{"formula": "SnGe3O4", "case": "sheet", "xc": "HSE06 hybrid DFT", "computed band gap [eV]": 3.3}
{"formula": "tetragonal In5PAs4(100) slab", "sg": "I-4, No. 82", "case": "14.3 Å slab", "xc": "DFT (PBEsol)", "computed band gap [eV]": 0.7}
{"formula": "rhombohedral In2SeS", "sg": "R3m, No. 160", "xc": "LDA (VWN)", "computed band gap [eV]": 0.4}
{"formula": "orthorhombic PdNiGaAs(010) slab", "sg": "Pmn2_1, No. 31", "case": "5.6 Å slab", "xc": "DFT-LDA", "computed band gap [eV]": 0.0}